ZnHf4N3 (P63/mmc)
functional: r²SCAN
V/N: 14 Å³/atom